First-principles data

formula	case	method	remark	out-of-plane polar cation-anion offset in cation plane 13 [Å]	out-of-plane polar cation-anion offset in cation plane 14 [Å]	out-of-plane polar cation-anion offset in cation plane 15 [Å]	out-of-plane polar cation-anion offset in cation plane 16 [Å]	out-of-plane polar cation-anion offset in cation plane 17 [Å]
a shorted capacitor of tetragonal (P4mm) KNbO3 (001) between LaO-ended LaNiO3(001) electrodes	17 cation planes thick, ending in NbO2, cubic perovskite LaNiO3 strained to fit the film, started as one domain, polarity named as it started, planes counted from the interface that the polarization points away from	r2SCAN+rVV10	not checked against measurements; the film split into two opposed domains, so its polarization and field are only means	-0.05	-0.05	-0.10	-0.09	-0.17
tetragonal P4mm PbTiO₃(001) ferroelectric capacitor with Fe(001) electrodes under short-circuit boundary conditions	17 cation planes thick, ending in TiO2, bcc Fe strained to fit the film, abrupt single-domain model, planes counted from the interface that the polarization points away from	r2SCAN+rVV10	not checked against measurements	0.30	0.37	0.26	0.32	0.16
tetragonal P4mm PbZr₀.₅Ti₀.₅O₃(001) ferroelectric capacitor with Ir(001) electrodes under short-circuit boundary conditions	17 cation planes thick, ending in (Zr,Ti)O2, ordered alloy, fcc Ir strained to fit the film, abrupt single-domain model, planes counted from the interface that the polarization points away from	r2SCAN+rVV10	not checked against measurements	0.32	0.42	0.32	0.38	0.33